First-principles data

| Compound | Space group | Case | Method | Remark | ⁶⁷Zn Fermi contact parameter a [MHz] | ⁶⁷Zn dipolar hyperfine coupling T (A∥ = a_iso + 2T) [MHz] |
|---|---|---|---|---|---|---|
| wurtzite ZnO | P63mc | As on Zn's site, charge +2, spin 1/2, about C3v symmetry, nucleus: Zn with 4 O at 1.93 to 2.09 Å, 3.33 Å from the atom with the most spin, mean of 6 alike | HSE06 hybrid DFT | this charge is never the stable one; the isotropic part lacks core polarization | 6.52 | 0.64 |
| InGaZnO4 | P2/m | Al_Ga-V_Zn complex, Ga and Zn ordered in rows, charge -1, spin 1/2, about C1 symmetry, nucleus: Zn with 4 O at 1.97 to 1.99 Å, 1.99 Å from the atom with the most spin | HSE06 hybrid DFT | this charge is never the stable one; the isotropic part lacks core polarization | -15.9 | -1.17 |